{"formula": "chlorinated rutile TiO2(110), with 2.6 terminal Cl and 2.6 bridging Cl per nm²", "case": "O atom (bonded to H and C, and to Ti of the surface; donating an H bond to Cl) of intact adsorbed EtOH, surface coverage 0.87 nm⁻²", "xc": "r²SCAN+rVV10", "d(O–H) [Å]": 0.98, "d(O–C) [Å]": 1.45, "O–Ti bond length to the surface [Å]": 2.07, "r(H···Cl) as hydrogen-bond donor [Å]": 2.10, "height along the surface normal, measured from the adsorbate-free slab's topmost heavy atom [Å]": -0.5}
{"formula": "Si0.5Ge0.5(100) slab with one Si-bound OH and one Ge-bound H per dimer, alternating between the two sides of the row", "case": "surface O atom (bonded to H and Si, and to B of the adsorbate; level with the adsorbate-free surface's top heavy atom) beside intact adsorbed BF3, surface coverage 0.82 nm⁻²", "xc": "r²SCAN+rVV10", "remark": "one random arrangement of the alloy", "d(O–H) [Å]": 0.97, "d(O–Si) [Å]": 1.76, "r(O_surf–B_ads) [Å]": 1.61}
{"formula": "α-cristobalite SiO2(101) with 4.9 Q³ silanols/nm²", "case": "surface O atom (bonded to H and Si, and to In of the adsorbate; donating an H bond to O; 0.3 Å below the adsorbate-free surface's top heavy atom) beside intact adsorbed InMe2Cl, surface coverage 0.61 nm⁻²", "xc": "r²SCAN+rVV10", "d(O–H) [Å]": 0.98, "d(O–Si) [Å]": 1.66, "r(O_surf–In_ads) [Å]": 2.35, "r(H···O) as hydrogen-bond donor [Å]": 2.11}
{"formula": "(001)-oriented monoclinic HfO2 after surface hydroxylation (7.6 × 10¹⁴ OH/cm² in bridging sites)", "case": "surface O atom (bonded to H and 2 Hf, and to Hf of the adsorbate; donating an H bond to O; 0.5 Å below the adsorbate-free surface's top heavy atom) beside intact adsorbed HfCl4, surface coverage 0.95 nm⁻²", "xc": "r²SCAN+rVV10", "remark": "partly dissociated, with a bond stretched by over 18%", "d(O–H) [Å]": 0.98, "d_min(O–Hf) [Å]": 2.21, "max. O-Hf bond distance [Å]": 2.30, "r(O_surf–Hf_ads) [Å]": 2.47, "r(H···O) as hydrogen-bond donor [Å]": 1.96}